Computed values

reaction of MoBr4(g) with 6 SiH2I2(g) to give MoSi2(s), SiBr4(g), 3 SiI4(g) and 6 H2(g) by ωB97M(2) with measured sublimation enthalpies and rev-vdW-DF2's formation energy of the solid (remark: the same calculation in ωB97M-V missed its lab check) => reaction enthalpy at 298 K -4.58 eV
the reaction TiI4(g) + Si2Cl6(g) + 5 H2(g) → TiSi2(s) + 6 HCl(g) + 4 HI(g) by CCSD(T) with measured sublimation enthalpies and rev-vdW-DF2's formation energy of the solid => reaction enthalpy at 298 K 6.36 eV